| compound | functional | result |
|---|---|---|
| Pnma Ni2Si(101) on F-43m AlP(110) | r2SCAN+rVV10 | shortest interatomic distance across the interface 2.16 Å; interfacial dipole energy 0.18 eV |
| ferroelectric orthorhombic HfO<sub>2</sub> (210) on top of trigonal GeO<sub>2</sub> (10-10) | r2SCAN+rVV10 | shortest interatomic distance across the interface 1.76 Å; interfacial dipole energy -2.77 eV |
| P4/mmm TiAl(110) on P-3m1 CaZn2As2(10-11) | r2SCAN+rVV10 | shortest interatomic distance across the interface 2.41 Å; interfacial dipole energy 0.82 eV |
| Pd<sub>3</sub>S (110) on top of MgAl<sub>2</sub>O<sub>4</sub> (110) | r2SCAN+rVV10 | shortest interatomic distance across the interface 2.08 Å; interfacial dipole energy 0.67 eV |
| Hf (0001) on top of AlGa<sub>3</sub>N<sub>4</sub> (010) [wurtzite (11-20)] | r2SCAN+rVV10 | shortest interatomic distance across the interface 2.13 Å; interfacial dipole energy 0.79 eV |
| In (110) on top of MgGeAs<sub>2</sub> (110) | r2SCAN+rVV10 | shortest interatomic distance across the interface 2.62 Å; interfacial dipole energy -0.44 eV |
| YGe<sub>3</sub> (010) on top of Nb<sub>6</sub>C<sub>5</sub> (021) | r2SCAN+rVV10 | shortest interatomic distance across the interface 2.01 Å |
| Fd-3m C(100) on I4/mmm Rb2HgO2(001) | r2SCAN+rVV10 | shortest interatomic distance across the interface 3.20 Å |
| P6/mmm NbB2(10-11) on P4mm BaTiO3(100) | r2SCAN+rVV10 | shortest interatomic distance across the interface 2.11 Å; interfacial dipole energy -0.02 eV |
| Hf<sub>5</sub>Te<sub>4</sub> (110) on top of Sb<sub>2</sub>S<sub>3</sub> (100) | r2SCAN+rVV10 | shortest interatomic distance across the interface 2.44 Å; interfacial dipole energy -1.09 eV |
| P63/m Nb3Te4(10-10) on I-42d AgGaTe2(110) | r2SCAN+rVV10 | shortest interatomic distance across the interface 2.77 Å; interfacial dipole energy -1.16 eV |
| Pnnm Ti2Se(100) on Pca21 HfO2(100) | r2SCAN+rVV10 | shortest interatomic distance across the interface 2.02 Å; interfacial dipole energy -0.24 eV |